First-principles data

- one Nb atom adsorbed on α-cristobalite SiO₂(101) with a surface F density of 4.9 nm⁻², unreacted on the surface: r2SCAN+rVV10 (remark: this method missed its lab check; rests on an intact structure that is metastable against reacting with the surface) binding energy against the free atom (positive if bound) 0.45 eV
- Pd adatom on the Si-terminated (100) surface of MnP-type PdSi, bulk-truncated surface: r2SCAN (remark: not checked against measurements; its lowest form is Pd on Si's site plus Si adatom; a lower path may exist; a lower form of the defect may exist; may not be converged with the cell's size; another, rearranged cut of this plane is lower; this ideal face wouldn't be stable in equilibrium) Vineyard attempt frequency (across [010]) 9.6 THz, magnitude of the saddle's imaginary frequency (across [010]) 1.0 THz